DFT results

CrSrHO₂ (space group Ama2, No. 40) was studied in r²SCAN, where its net moment equals 0.00 μB/atom. Within PBE, Al₃Ga₂Li₅S₁₀ (space group C2, No. 5) is found to have a net moment of 0.00 μB/atom. MnRuOsSb (space group F-43m) was studied in r²SCAN, where its net moment equals 0.00 μB/atom. OsTaY (space group P4/nmm, No. 129) was studied in PBE, where its net moment equals 0.00 μB/atom. FeLiP₂O₇ (space group P2₁, No. 4) was studied in r2SCAN+U, where its net moment equals 0.00 μB/atom. Within r2SCAN+U, Cs₂MoO₆Se (space group Pnma, No. 62) is found to have a net moment of 0.00 μB/atom. Within r2SCAN+rVV10, Rb6AsI3 (space group R-3c) is found to have a net moment of 0.00 μB/atom. Within r2SCAN+D4, (C₄H₄N₂)(I₂) (space group P1̄, No. 2) is found to have a net moment of 0.00 μB/atom.